Calculated properties

The reaction Ru(tmm)(CO)3 → Ru(tmm)(CO)2* + CO* (Ru(tmm)(CO)3 = tricarbonyl(trimethylenemethane)ruthenium) at a full inhibitor layer of 1-octanethiol (bound by OctSH → C8H17S* + ½ H2; 5.7 per nm²) on Ru(0001) (clean surface) (in-plane cell area 1.57 nm²) was studied in r2SCAN+rVV10 (remark: an unconfirmed saddle; the inhibitors move aside, over an unknown barrier), where its Bader atomic charge of the C atom taking part in the reaction, at the transition state equals 0.77 e.

Within r2SCAN+rVV10, the reaction C12H28NSi* + H2 → SiMe2(nOct)(NMe2) + H* at a full inhibitor layer of (dimethylamino)dimethyl(octyl)silane (bound by SiMe2(nOct)(NMe2) → SiC12H28N* + ½ H2; 1.1 per nm²) on TiN(100) (clean surface) (in-plane cell area 1.78 nm²) (remark: crowded by its periodic images; the reference surface relaxed to a lower form) is found to have a Bader atomic charge of the C atom taking part in the reaction, at the transition state of -0.04 e and a Bader atomic charge of the N atom taking part in the reaction, at the transition state of -1.47 e.